Calculated properties

formula; space group; case; functional; remark; result
InGaZnO₄ in a low-density amorphous state at 4.75 g/cm³; -; "O atom (bonded to 2 In, 1 Ga and 1 Zn; 3.04 Å from the defect) at interstitial H (charge +1; as a hydroxyl; nearest metals Zn at 2.3 Å, Zn at 2.4 Å, In at 2.6 Å, Zn at 2.7 Å and Ga at 2.9 Å)"; r2SCAN meta-GGA; "not checked against measurements; a learned potential made the glass; without the cell's charged background, about 0.2 eV higher per unit of positive charge; with the core hole its sign may differ"; "O 1s XPS binding energy shift (initial-state approximation) referenced to the mean of all O sites in the defect-free film 0.02 eV; defect-induced initial-state shift in the O 1s binding energy of the same atom 0.27 eV"
clean Si(001)-2×1, with its top layer of Sb; -; reaction In (adatom) + Sb (top layer) → In (top layer) + Sb (adatom) (incorporation of an adatom), computational cell spanning 2.36 nm^2; rev-vdW-DF2//r²SCAN+rVV10; "not checked against measurements; includes a rearrangement of the surface"; incorporation energy (negative if favourable) 0.88 eV
NiSi₂; -; type-B ledge (close-packed, with a triangular microfacet as its riser) on the (111)-oriented surface, fluorite structure, unreconstructed, terrace ending in a whole Si-Ni-Si layer, one layer high, from the vicinal (331) surface with terraces 7.7 Å wide, third lowest-energy edge termination in PBEsol at midway chemical potentials, whose least coordinated atom is Si with 4 neighbours, with 1 more Si atom per period than the crystal and its terraces would have, for the Si atom with 9 neighbours within 2.80 Å; DFT (PBEsol); -; "outward displacement from the bulk position normal to the vicinal surface 0.30 Å; average bond length change relative to bulk 2.4 %"
amorphous indium-gallium oxide (2:1 In:Ga); -; "O atom (bonded to 2 In and 2 Ga; 2.64 Å from the defect) at an O vacancy (charge +2; the missing O was bonded to 3 In and 1 Ga; nearest metals Ga at 2.1 Å, In at 2.2 Å, In at 2.6 Å, In at 2.6 Å and Ga at 3.3 Å)"; r2SCAN meta-GGA; "such values missed their lab check; a learned potential made the glass"; "electric quadrupole coupling constant C_Q of the O-17 nucleus 2.01 MHz; electric-field-gradient (EFG) asymmetry η 0.49"
hydrogenated amorphous silicon carbonitride (a-SiCN:H, 21 at.% H, Si₄₆N₃₂C₂₆H₂₈ cell); -; one HCl molecule, most favorable site in one cell, center to nearest glass atom 2.33 Å before insertion, shortest contact after insertion 1.31 Å for H–H; rev-vdW-DF2 on r²SCAN+rVV10 geometries; "not checked against measurements; the glass is a bond-switching model; for the intact gas, which may also react with the glass"; solution energy E_sol (gas-phase reference, negative = bound) -0.18 eV
subsurface interstitial B under the Mo(110) surface; -; 1.8 B atoms/nm², most stable site 2.15 to 4.3 Å deep; r²SCAN+rVV10 on rescaled rev-vdW-DF2 geometries; the same calculation in rev-vdW-DF2 missed its lab check on pure metals; "reaction energy ΔE for BH₃(g) → absorbed B + 3/2 H₂(g) (ΔE < 0 exothermic) 0.59 eV; relative energy vs. surface B 1.59 eV"
one Ni atom on a free-standing 1H-WSe₂ monolayer with a top-bottom Se vacancy pair at the closest possible separation; -; -; HSE06+rVV10 on r²SCAN+rVV10 geometries; the same calculation in r2SCAN+rVV10 missed its lab check; "depth of the deepest binding site below the free-atom energy (positive if bound) 3.21 eV; energy at the penetration transition state, referenced to the free atom -0.98 eV; ΔE at the most stable site, relative to an adatom on the defect-free sheet -1.43 eV; energy change from an adatom on the pristine sheet to the transition state for crossing the sheet 0.81 eV"
cubic NiAl; Pm3̄m; surface step running in the [011] direction on the (100) facet with aluminum termination, from the stepped (6 1̄ 1) surface with 12.2 Å wide terraces, unreconstructed steps one layer high, edge termination most favoured by PBEsol at the middle of the chemical potential range, with 7-coordinate Al as its most undercoordinated atom, 1 Al missing per step period compared with the crystal and its terraces; DFT (PBEsol); such dipoles came out smaller than the few measured ones; step dipole moment per repeat unit (positive when it reduces the work function) -0.181 D
ZnO; -; S_O-Sn_Zn associate, charge +2, C3v symmetry, local vibrational mode: the 2nd highest of 2 found about its light atoms, 2-fold degenerate, in a phonon gap; PBEsol at r²SCAN's lattice; "its lab check passed, but had no case like this; further local modes may be missing"; harmonic vibrational frequency 322 1/cm
oxidation of the Si–Ge bond in Si(OSiH₃)₃-GeH₃ (a cluster model of native-oxide-covered SiGe) by aqueous H₂O₂; -; explicit solvation by 3 extra waters, 1 molar etchant, oxidation in more than one elementary step; ωB97M-V/SMD//B3LYP-D4; "this method missed its lab check; the change with temperature is unreliable; ωB97M-V's barriers for Ge and SiGe are far above those from measured etch rates"; "Gibbs free energy barrier at 80 °C (largest rise from the reactants or any preceding minimum) 119.1 kJ/mol; log10(k_Eyring/s⁻¹) per bond at 80 °C with 1 mol/L etchant -4.8"
the reaction RuH2(PF3)2* → RuH2(PF3)* + PF3* on Ru/Si-terminated CsCl-type RuSi(110); -; -; harmonic transition-state theory on optB88-vdW//rev-vdW-DF2; "the same calculation in rev-vdW-DF2 missed its lab check on barriers; the barrier may be too low, as DFT didn't follow the whole path"; "decadic logarithm of the forward rate coefficient in s⁻¹ at 200 °C 1.3; decadic logarithm of the forward rate coefficient in s⁻¹ at 300 °C 3.2; decadic logarithm of the forward rate coefficient in s⁻¹ at 400 °C 4.5; log10 k_b (s⁻¹ per site, unit coverages) at 300 °C 3.6"
NH₂/H-terminated AlN(101̄0) (one NH₂ on each top-layer Al, one H on each top-layer N); -; Hf atom (bonded to 4 Cl, and to 2 N of the surface) of intact adsorbed HfCl4, surface concentration Γ = 1.08 nm⁻²; r²SCAN ΔSCF on r²SCAN+rVV10 geometries; "its lab check passed, but had no case like this; its calibration, in a metal, may not carry over; less sure for a transition metal in a compound"; Hf 4f7/2 XPS binding energy referred to the vacuum level of the surface before adsorption and calibrated to a single measured peak 21.04 eV
Hf substituting for Ga at the 180° domain wall on (213̄0) in wurtzite GaN; -; kinked IDB*, kink spacing 2½ cells, migrating by kink motion, charge state +1, one defect per 87 Å² of wall; LDA on r²SCAN+rVV10 geometries; "not checked against measurements; uncorrected for its images' field, which can attract the wall"; "E_bind (defect–wall, positive when attractive) 0.141 eV; absolute energy difference between the two domains 0.001 eV"
CHCHCHCHCCHC + O → CCHCHCHCCHC + OH reaction with all species adsorbed on Ru(101̄1); -; -; RPBE//rev-vdW-DF2; -; ΔE‡ from the separately adsorbed reactants 1.32 eV
the reaction TaF3* → TaF2* + F* on Al-terminated Al3Ta(110); -; -; RPBE//rev-vdW-DF2; -; "forward activation barrier from the adsorbed reactant 0.27 eV; TS energy vs. gas-phase reactant -2.11 eV"
electron-impact cracking of NHCl₂ gas to NCl₂⁺ + H + 2e⁻; -; -; ωB97M-V//ωB97X-D3(BJ); not checked against measurements; E_th (thermochemical, 0 K) 13.38 eV
intermediate 2 of the Si(OH)₂F-NHSiH₃ + HF reaction (Si–N cleavage, aqueous, silicon nitride cluster model); -; "3 further explicit waters, etchant at 1 mol/L, associative path; at this point: adduct"; ωB97M-V/SMD//B3LYP-D4; -; "Si-N Wiberg bond order (bond to the leaving group) 0.41; partial charge on the central Si from IAO population analysis 1.96 e; leaving-nitrogen IAO charge -0.94 e"
silylated SiO₂ (α-cristobalite, (101) face) with 2.4 –OSi(CH₃)₃ and 2.4 residual OH per nm²; -; "B atom (in BCl2; bonded to 2 Cl, and to C of the surface) of reacted BCl3 (split into CH3BCl2 (with CH3 from the slab, with no bond to the surface) and Cl (on Si)), surface concentration Γ = 0.61 nm⁻²"; r²SCAN ΔSCF on r²SCAN+rVV10 geometries; "not checked against measurements; one of several forms of this termination; other products may be lower"; B 1s BE shift, initial-state part (reference: B bonded to 3 Cl in gas-phase BCl₃) -2.11 eV
isolated slab with 3 metal-atom layers built from bulk ferroelectric Pca21 Hf₀.₅Zr₀.₅O₂ in the (111) orientation; -; polar axis c, Hf and Zr in alternate planes, in-plane lattice relaxed, with areas as cut, bare; r²SCAN+rVV10; not checked against measurements; "polar displacement ratio u_mid/u_bulk (mid-film component along u_bulk) 69 %; mid-film cation–anion polar displacement (in-plane magnitude) 0.197 Å; out-of-plane cation displacement relative to the anions at the slab centre (towards the positive face) 0.065 Å"
F dopant at the O site of amorphous In-Ga-O with cation ratio In:Ga = 1:1; -; O site, originally CN = 3 with r(O–Ga) = 1.88, 1.93 Å and r(O–In) = 2.17 Å; HISS; "a learned potential made the glass; not checked against measurements; one site in one model; includes a lasting rearrangement of the glass"; "reaction energy for filling the oxygen vacancy with ½F₂ (charge state 0 → +1, Fermi level at the CBM, negative if favorable) -5.13 eV; reaction energy for filling the oxygen vacancy with ½F₂ (charge state +2 → +1, Fermi level at the CBM, negative if favorable) -5.04 eV"
gas-phase reaction BiMe2(OH) → BiMe2 + OH; -; -; a collision-limit estimate on ωB97M(2)//PBE0-D3(BJ); not checked against measurements; "maximum possible log10 k∞ at 200 °C, k∞ in s⁻¹ -16.8; maximum possible log10 k∞ at 300 °C, k∞ in s⁻¹ -10.9; maximum possible log10 k∞ at 400 °C, k∞ in s⁻¹ -6.7"
cubic BN; -; V_B-V_N associate, charge +2, spin 1, about C3v symmetry, nucleus: B with 4 N at 1.56 to 1.57 Å, 2.9 Å from the atom with the most spin, mean of 3 alike; r²SCAN on HSE06 geometries; in a test radical the isotropic part was over 25% off the all-electron value; "isotropic ¹¹B hyperfine coupling constant -1.35 MHz; A_dip(¹¹B) (A∥ = A_iso + 2A_dip) 0.37 MHz"
the gas-phase dissociative electron attachment e⁻ + GaCl2(NH2) → GaCl2 + NH2⁻; -; -; ωB97M-V//ωB97X-D3(BJ); not checked against measurements; E_th (thermochemical, 0 K) 3.00 eV
beta-Ga₂O₃; C2/m; diffusion of Ga-site Be via Ga vacancies, path: the lowest for long-range travel along one line, charge -4; DFT (PBEsol); "the pair may not be bound; a rival form or path lies close; not checked against measurements"; "lowest principal value of the migration dipole tensor, P_saddle − ⟨P_ground⟩ with the ground state averaged over its orientations (positive when it dilates the lattice) -3.6 eV; ΔP_2 (ΔP_1 ≤ ΔP_2 ≤ ΔP_3), principal values of the saddle-point elastic dipole minus the orientation-averaged ground-state dipole, positive = expansive 1.9 eV; highest principal value of the activation elastic dipole tensor (saddle point minus orientation-averaged ground state, positive for expansion) 8.8 eV"
gaseous Co(NMe2)2; -; name: bis(dimethylamido)cobalt; B2GP-PLYP-D3(BJ)//ωB97X-D3(BJ); "not checked against measurements; spin-contaminated; not a one-electron transition, so may not be a spectrum's first strong band"; "E(neutral) − E(anion) with both at the neutral equilibrium geometry 0.87 eV; vertical photodetachment energy of the anion 1.05 eV"
gaseous In(NEtMe)3; -; name: tris(ethylmethylamido)indium; binary-encounter-Bethe (BEB) theory on Hartree-Fock orbitals with an ωB97M-V threshold; not checked against measurements; "Maxwellian EII rate coefficient at kT_e = 2 eV 1.2e-15 m³/s; Maxwellian EII rate coefficient at kT_e = 3 eV 7.6e-15 m³/s; Maxwellian EII rate coefficient at kT_e = 5 eV 4.5e-14 m³/s; Maxwellian EII rate coefficient at kT_e = 10 eV 2.3e-13 m³/s"
pair of neutral Sr and Nb atoms in vacuum; -; for the lowest-energy unrestricted determinant found; scalar-relativistic LDA; unlike r2SCAN's; "excess of α over β electrons at an interatomic distance of 1.8 Å 1; excess of α over β electrons at an interatomic distance of 2 Å 1"
the second transition state in the aqueous cleavage of the Si-O bond of Si(OSi(OH)3)2F-OSi(OH)3 (a cluster model of SiO2) by HF; -; "3 further explicit waters, etchant at 1 mol/L, associative path; at this point: H transfer"; B3LYP-D4/C-PCM; -; "Si-O bond distance (bond to the leaving group) 1.890 Å; abs(ν_imag) 514 1/cm"
bcc Ta; -; point defect Nᵢ, at the global minimum of its migration energy profile; DFT (PBEsol); this method missed its lab check; "lowest principal value of the force dipole tensor (positive when it dilates the crystal) 5.4 eV; P_2, elastic dipole tensor eigenvalue with P_1 ≤ P_2 ≤ P_3 (positive for expansion) 5.4 eV; largest principal value of the elastic dipole tensor (positive for lattice expansion) 14.4 eV"
germanium-doped ZrO₂ in the polar Pca2_1 phase, Ge on 6.25% of cation sites; -; 0% biaxial strain relative to the polar phase's (111) plane, lowest-energy orientation for this phase, one Zr₃₀Ge₂O₆₄ SQS cell; r²SCAN+rVV10; not checked against measurements; "shortest pseudocubic lattice parameter 5.032 Å; second-longest pseudocubic lattice parameter 5.061 Å; largest of the three pseudocubic cell lengths 5.305 Å"
the aqueous reaction Si(CH3)3(NHSi(NH2)3) + HF → Si(CH3)3(NH2) + SiF(NH2)3; -; undissociated molecules at 1 mol/L in pure water, no explicit solvent; DLPNO-CCSD(T)/CBS//B3LYP-D4 plus ωB97M-V/SMD solvation; "checked against only a few measurements; the continuum hydrates HF too weakly"; change in Gibbs energy on reaction at 25 °C -85.9 kJ/mol
Ga–As bond cleavage in Ga(OH)₂(H₂O)-AsH₂ (a cluster model of GaAs) by HF₂⁻ in aqueous solution; -; 3 added explicit waters, c(etchant) = 1 mol/L, via initial addition of the new group to the metal; ωB97M-V/SMD//B3LYP-D4; "this method missed its lab check; the metal has fewer neighbors than in many solids, so may react far more easily than its film; the metal may hold too few waters; ωB97M-V's barriers on metals are below measured ones"; "gas-phase electronic energy term in the Gibbs free energy barrier ΔG‡ at 25 °C 172.8 kJ/mol; continuum solvation contribution to ΔG‡ at 25 °C -66.8 kJ/mol; ΔZPVE term in ΔG‡ (25 °C) -17.8 kJ/mol; thermal enthalpy contribution to the Gibbs free energy of activation at 25 °C -0.3 kJ/mol; activation entropy term −TΔS‡ at 25 °C -0.7 kJ/mol"